- triclinic BaBi₂F₁₂ in P1̄: r2SCAN+rVV10 valence-band hole effective mass at an angle of 12° to the reciprocal axis a* 13 m0, m_h* (16° from b) 26 m0
- Cs6CdS4 in P63mc: r2SCAN+rVV10 m_h* (ab plane) 4.0 m0, hole effective mass along the c axis 3.5 m0
- orthorhombic C₁₄H₁₂InN₅O₈ in Aea2: r2SCAN+rVV10 hole effective mass along [100] 5.6 m0, hole effective mass along the c axis 5.8 m0, effective mass of holes in the b direction 22 m0
- triclinic C₇H₃O₂N₂Cl in P1̄: r2SCAN+rVV10 m*_h (21° off [101̄]) 2.1 m0, m*_h (18° off [101]) 3.0 m0
- RbCdAsCl6 in P312: r2SCAN+rVV10 m_h* (ab plane) 35 m0, hole effective mass along the c axis 12 m0
- trigonal BaMg₂MnH₈ in P3̄m1: DFT-r2SCAN m_h* (ab plane) 5.7 m0
- monoclinic Ga₂TiO₅ in C2/c: DFT-r2SCAN m*_h (20° off [101̄]) 1.1 m0, effective mass of holes in the b direction 2.7 m0, effective hole mass m_h parallel to [101] 5.8 m0
- monoclinic InF₂ in C2/m: DFT-r2SCAN effective hole mass along a direction 3° from the a axis 2.0 m0, effective mass of holes in the b direction 2.2 m0, hole effective mass m_h* at 3° from the (001) normal 11 m0